When cubic C(110) with an orthorhombic Y4C5(010) overlayer, lattice match 3 is calculated with r²SCAN+rVV10, the minimum distance across the interface d_min is 1.48 Å.

When trigonal MgCl2(0001) with a body-centered tetragonal In(101) overlayer is calculated with r²SCAN+rVV10, the minimum distance across the interface d_min is 3.69 Å and the interface dipole potential step ΔV is 0.317 eV.

When cuprite Cu2O(110) with a tetragonal LaOCl(001) overlayer is calculated with r²SCAN+rVV10, the minimum distance across the interface d_min is 2.20 Å and the interface dipole potential step ΔV is -0.904 eV.

When hexagonal AlN(0001)A with a cubic CoSi2(111) overlayer, lattice match 3 is calculated with r²SCAN+rVV10, the minimum distance across the interface d_min is 1.84 Å and the interface dipole potential step ΔV is 2.23 eV.